Calculated properties

ScTeI(001) [No. 59]; r²SCAN+D4; E_vac − E_VBM 5.49 eV
Ca6CSb2O [Fm-3m], (110) surface; r2SCAN; E_vac − E_VBM 2.22 eV
MgCuP(110) [No. 216]; r2SCAN; E_vac − E_VBM 3.81 eV
Na2YScSe4(01-18) [No. 166]; r2SCAN; E_vac − E_VBM 5.29 eV
In2O3(001) [No. 12]; r2SCAN; E_vac − E_VBM 7.13 eV [expt.: In2O3 (Ia-3): ionisation energy 8.15 eV]
NaSc2AsS2(01-18) [No. 166]; r2SCAN; E_vac − E_VBM 4.16 eV
ZnNi3O7(0001) [No. 148], no spin; r2SCAN; E_vac − E_VBM 7.56 eV
Ca4ZrTi3Si4O20(110) [No. 2]; r2SCAN; E_vac − E_VBM 6.73 eV